DFT (PBE) predicts that CaLa3Sn2 in P-3m1 (remark: doubtful: the cell and its end members may not have kept one structure) has an energy of mixing from La2Sn and Ca2Sn in the P63/mmc structure of 20.87 meV/atom.